Within r²SCAN, Co replacing Sc (Co_Sc) in monoclinic scandium aluminum nitride ScAl7N8 (Cm) (ordered phase of the alloy) is found to have a shortest Co–N separation, defect charge 0 of 1.93 Å and an off-center distance of the Co dopant, charge state 0 of 0.05 Å.